DFT results

At the PBEsol ΔSCF on r2SCAN+rVV10 geometries level, a surface W atom (bonded to H and 10 W, and to C and Al of the adsorbate; 0.1 Å above the adsorbate-free surface's top heavy atom) beside intact adsorbed AlEt3 on W(110) (clean surface) (areal coverage of 0.88 per square nanometer) (remark: its lab check passed, but had no case like this; at best metastable, as a reacted form is lower) shows a core-level W 4f7/2 binding energy (from the Fermi level, calibrated to one measured line) of 31.26 eV and a core-level W 4f7/2 binding-energy shift (relative to the substrate's own line) of -0.13 eV.